Formula  Space group  Case  Method  Result
BaTaO3  Pm-3m  (210) surface  PBEsol  γ_surf 1.4 J m⁻²
In5C3  P-3m1  -  r2SCAN  cell volume per atom 23 Å³/atom